Calculations on ZrTiBr6 (space group P-1, #2) with r2SCAN+U+rVV10 yield a formation enthalpy of -1.5 eV per atom.
Calculations on Ni7Ir3 (space group C2/m) with r²SCAN yield a total magnetic moment per atom of 0.8 μB/atom.
With r²SCAN, we obtain for CrPS (space group P213, #198) a computed Eg^dir of 1.85 eV.
Calculations on C8H6N2O (space group P21/c, #14) with r2SCAN+rVV10 yield a number of electrons in occupied 2p states per C atom of 2.7, a centroid of the occupied C 2p PDOS (E_VBM = 0) of -4.51 eV, a number of electrons in occupied 1s states per H atom of 0.6, a centroid of the occupied H 1s PDOS (E_VBM = 0) of -5.58 eV, a number of electrons in occupied 2p states per O atom of 4.4 and a centroid of the occupied O 2p PDOS (E_VBM = 0) of -4.90 eV.